MgRu2Ir3 (P-6m2) was studied in r²SCAN, intrinsic part, bands filled at 300 K, where its unconventional spin Hall conductivity (r²SCAN, spin polarisation along the spin flow) equals 292 ħ/e S/cm and its r2SCAN SHC equals -134 ħ/e S/cm. Ta9IrSb2 (I4/mmm) was studied in r²SCAN, intrinsic part, bands filled at 300 K, where its unconventional spin Hall conductivity (r²SCAN, spin polarisation along the spin flow) equals 72 ħ/e S/cm and its r2SCAN SHC equals -247 ħ/e S/cm.